First-principles data

compound  symmetry  system  method  E_f(V_Se) at the surface [eV]
monoclinic AsSe2  C2  element: Se  r2SCAN+D4  0.76
ZrSe3  P21/m  -  r2SCAN+D4  0.52
trigonal InGeSe3  P-31m  -  r2SCAN+rVV10  1.38
tetragonal AlHg2AgSe4  I-42m  -  r2SCAN+rVV10  1.48